Within DFT-PBEsol, Nb₅RuSi₂ [P4̄m2] is found to have a bulk elastic modulus of 214 GPa. NbMoAs₂ [C2] (periodic 3/3 multilayer) was studied in DFT-PBEsol, where its bulk elastic modulus equals 190 GPa. Within DFT-PBEsol, ZnCdC2N4 [R-3m] (1 + 1 superlattice) is found to have a bulk elastic modulus of 108 GPa. Within PET-MAD-S 1.6 (machine-learned potential), AgAuIn₄ [P4/mbm] (periodic 2/2 multilayer) is found to have a bulk elastic modulus of 56 GPa. Sr₂CeZrN₄ [P2/m] (periodic 1/1 multilayer) was studied in PET-OMat-S+D3(BJ) (machine-learned potential), where its bulk elastic modulus equals 138 GPa. Within DFT-PBEsol, CdTiAl₂ [P4/mmm] is found to have a bulk elastic modulus of 106 GPa. VMoNi₄ [Pmmm] (periodic 1/1 multilayer) was studied in DFT-r2SCAN, where its bulk elastic modulus equals 244 GPa. ordered Cs₀.₅Rb₀.₅Mg₀.₅Cd₀.₅Sb [Pmm2] (periodic 1/1 multilayer) was studied in DFT-r2SCAN, where its bulk elastic modulus equals 20 GPa. Within DFT-PBEsol, ordered Sr₃Sn₀.₅Si₀.₅O [P4/mmm] (periodic 1/1 multilayer) is found to have a bulk elastic modulus of 51 GPa. Within PET-OMat-S (machine-learned potential), HfVFeNi [P4mm] is found to have a bulk elastic modulus of 169 GPa. Within PET-MAD-S 1.6 (machine-learned potential), ZrTl₃Cd₃ [R3m] (periodic 2/2 multilayer) is found to have a bulk elastic modulus of 50 GPa. Rh₈CuNi [P4/nmm] (periodic 2/2 multilayer) was studied in MACE-MPA-0 (machine-learned potential), where its bulk elastic modulus equals 240 GPa.